## Ca₄ZnO₅ (space group I4/mmm), +3% uniaxial strain along [001]
DFT-PBE results
length of lattice vector a: 3.360 Å
c-axis lattice parameter: 24.19 Å
density: 3.716 g/cm3
average nearest-neighbor distance: 2.298 Å
minimum first-shell distance around O: 2.240 Å
first-shell O bond distance (max.): 2.557 Å

## TaAl (space group Cmmm)
DFT-r2SCAN results
N(E) within ~0.2 eV of EF: 0.406 states/eV per atom

## K₂TeOF₄ (space group Cmcm)
HSE06@PBE results
calculated minimum direct energy gap: 6.635 eV

## CdSiN₂ (space group P3m1), on the lattice of ZnSiN2
r2SCAN0 results
calculated electronic band gap: 2.23 eV

## Be₂Zn₂STe₃ (space group Cm), +1% biaxial strain in the (001) plane
AM05 results
calculated minimum direct energy gap: 1.476 eV

## CsRbCl₂ (space group P4/mmm)
DFT-PBEsol results
ΔHf: -1.98 eV/atom

## ZrTiN₂ (space group P4/mmm), -0.5% uniaxial strain along [001]
DFT-PBE results
N(E) within ~0.2 eV of EF: 0.403 states/eV per atom
mean magnitude of the group velocity on the Fermi surface: 7.514 10⁵ m/s

## In₄Al₂N₃As₃ (space group P3m1)
DFT-PBEsol results
calculated electronic band gap: 0.00 eV